[r²SCAN + a Boltzmann-Landauer line model] polycrystalline rhodium (fcc) interconnect line with a 1 nm insulating liner, trench twice as deep as wide, 295 K, diffuse walls, grain length three times the conductor's width (remark: not checked against measurements; some of the line model's inputs missed their lab checks; the functionals differ widely on the bulk resistivity): line resistance (12 nm trench width) = 351 Ω/μm
[LAK + a Boltzmann-Landauer line model] polycrystalline C54 TiSi2 interconnect line with a 1 nm nonconducting liner, trench twice as deep as wide, 295 K, diffuse walls, no grain boundaries (remark: not checked against measurements; some of the line model's inputs missed their lab checks): line resistance (12 nm trench width) = 824 Ω/μm
[r²SCAN + a Boltzmann-Landauer line model] a polycrystalline fluorite NiSi2 interconnect line with no liner, trench twice as deep as wide, 295 K, diffuse walls, grains as long as the conductor is wide (remark: not checked against measurements; some of the line model's inputs missed their lab checks; the grain boundaries' resistance may not be converged): line resistance (8 nm trench width) = 5790 Ω/μm, line resistance (10 nm trench width) = 3080 Ω/μm, line resistance (15 nm trench width) = 995 Ω/μm, line resistance (20 nm trench width) = 455 Ω/μm, line resistance (50 nm trench width) = 42.6 Ω/μm
[PBEsol + a Boltzmann-Landauer line model] polycrystalline MnP-type NiSi interconnect line with no liner, 2:1 depth:width trench, 295 K, diffuse surface scattering, grain length = wire width (remark: not checked against measurements; some of the line model's inputs missed their lab checks; the grain boundaries' resistance may not be converged; the grain boundaries' resistance may depend on the cell): line resistance (8 nm trench width) = 3600 Ω/μm, line resistance (10 nm trench width) = 1930 Ω/μm, line resistance (15 nm trench width) = 633 Ω/μm, line resistance (20 nm trench width) = 293 Ω/μm, line resistance (50 nm trench width) = 28.9 Ω/μm
[PBEsol + a Boltzmann-Landauer line model] polycrystalline copper (fcc) interconnect line with a 2 nm insulating liner, 2:1 depth:width trench, 295 K, diffuse surface scattering, grain length = wire width (remark: not checked against measurements; some of the line model's inputs missed their lab checks; the grain boundaries' resistance may not be converged; the grain boundaries' resistance may depend on the cell): line resistance (10 nm trench width) = 1070 Ω/μm, line resistance (15 nm trench width) = 236 Ω/μm, line resistance (20 nm trench width) = 91.6 Ω/μm, line resistance (50 nm trench width) = 6.64 Ω/μm
[r²SCAN + a Boltzmann-Landauer line model] polycrystalline gold (fcc) interconnect line with a 2 nm insulating liner, 2:1 depth:width trench, 295 K, diffuse surface scattering, grain length = wire width (remark: not checked against measurements; some of the line model's inputs missed their lab checks; the functionals differ widely on the bulk resistivity; the grain boundaries' resistance may not be converged; the grain boundaries' resistance may depend on the cell): line resistance (10 nm trench width) = 1460 Ω/μm, line resistance (15 nm trench width) = 329 Ω/μm, line resistance (20 nm trench width) = 130 Ω/μm, line resistance (50 nm trench width) = 10.1 Ω/μm
[PBEsol + a Boltzmann-Landauer line model] a polycrystalline L12 Al3Sc interconnect line with a 2 nm nonconducting liner, trench twice as deep as wide, 295 K, diffuse walls, grains as long as the conductor is wide (remark: not checked against measurements; some of the line model's inputs missed their lab checks; the grain boundaries' resistance may depend on the cell): line resistance (10 nm trench width) = 4670 Ω/μm, line resistance (15 nm trench width) = 999 Ω/μm, line resistance (20 nm trench width) = 381 Ω/μm, line resistance (50 nm trench width) = 26.7 Ω/μm
[PBEsol + a Boltzmann-Landauer line model] a polycrystalline CsCl-type NiAl interconnect line with a 1 nm nonconducting liner, trench twice as deep as wide, 295 K, diffuse walls, no grain boundaries (remark: not checked against measurements; some of the line model's inputs missed their lab checks): line resistance (12 nm trench width) = 485 Ω/μm
[PBEsol + a Boltzmann-Landauer line model] polycrystalline fcc Ir interconnect line with no liner, 2:1 depth:width trench, 295 K, diffuse surface scattering, grain length = wire width (remark: not checked against measurements; some of the line model's inputs missed their lab checks): line resistance (8 nm trench width) = 1170 Ω/μm, line resistance (10 nm trench width) = 640 Ω/μm, line resistance (15 nm trench width) = 220 Ω/μm, line resistance (20 nm trench width) = 106 Ω/μm, line resistance (50 nm trench width) = 11.8 Ω/μm
[LAK + a Boltzmann-Landauer line model] polycrystalline C11b WSi2 interconnect line with a 1 nm nonconducting liner, trench twice as deep as wide, 295 K, diffuse walls, no grain boundaries (remark: not checked against measurements; some of the line model's inputs missed their lab checks): line resistance (12 nm trench width) = 2160 Ω/μm
[PBEsol+SOC + a Boltzmann-Landauer line model] polycrystalline bcc W interconnect line with a 2 nm nonconducting liner, 2:1 depth:width trench, 295 K, diffuse surface scattering, grain length = wire width (remark: not checked against measurements; some of the line model's inputs missed their lab checks): line resistance (10 nm trench width) = 3980 Ω/μm, line resistance (15 nm trench width) = 848 Ω/μm, line resistance (20 nm trench width) = 323 Ω/μm, line resistance (50 nm trench width) = 22.5 Ω/μm
[PBEsol + a Boltzmann-Landauer line model] polycrystalline bcc Mo interconnect line with a 1 nm nonconducting liner, trench twice as deep as wide, 295 K, diffuse walls, no grain boundaries (remark: not checked against measurements; some of the line model's inputs missed their lab checks): line resistance (12 nm trench width) = 406 Ω/μm
[r²SCAN + a Boltzmann-Landauer line model] a polycrystalline fluorite CoSi2 interconnect line with a 1 nm nonconducting liner, trench twice as deep as wide, 295 K, diffuse walls, grain length a third of the conductor's width (remark: not checked against measurements; some of the line model's inputs missed their lab checks; the grain boundaries' resistance may not be converged; a grain boundary is taken without spin, though a magnetic state lies lower; the grain boundaries' resistance may depend on the cell): line resistance (12 nm trench width) = 3720 Ω/μm
[LAK + a Boltzmann-Landauer line model] polycrystalline aluminum (fcc) interconnect line with a 1 nm insulating liner, 2:1 depth:width trench, 295 K, diffuse surface scattering, grain length = wire width (remark: not checked against measurements; some of the line model's inputs missed their lab checks): line resistance (8 nm trench width) = 1660 Ω/μm, line resistance (10 nm trench width) = 779 Ω/μm, line resistance (15 nm trench width) = 217 Ω/μm, line resistance (20 nm trench width) = 92.9 Ω/μm, line resistance (50 nm trench width) = 7.94 Ω/μm, line resistance (12 nm trench width) = 433 Ω/μm